Task: estimate the r2SCAN result for Ge in the Si(001) surface at a strain of −4% and H chemical potential Δμ = −0.148 eV.
Answer: surface energy γ 0.428 J/m2, chemical potential for surface clearing -1.03 eV, distance to the nearest phase boundary 0.042 eV and energy change upon segregation ΔE_seg -0.0281 eV